First-principles data

At the DD-PBE0 on HSE06 geometries level, a Zr–Y defect pair (Zr_Al–Y_Al) in w-AlN (charge -1, spin 1, about Cs symmetry, nucleus: Al with 4 N at 1.86 to 1.94 Å, 3.31 Å from the atom with the most spin) (remark: sensitive to the k-mesh; the isotropic part lacks core polarization) shows a ²⁷Al Fermi contact coupling A_iso of 4.72 MHz and a b(²⁷Al) = (A_∥ − A_iso)/2 of 0.32 MHz. According to PBEsol on HSE06 geometries, vanadium (V, which isn't a vacancy) on Al's site in α-Al2O3 in R-3c (charge 0, spin 1, about C3 symmetry, nucleus: Al with 6 O at 1.85 to 1.99 Å, 2.69 Å from the atom with the most spin) (remark: the isotropic part lacks core polarization) has a ²⁷Al Fermi contact coupling A_iso of -1.01 MHz and a b(²⁷Al) = (A_∥ − A_iso)/2 of 0.79 MHz.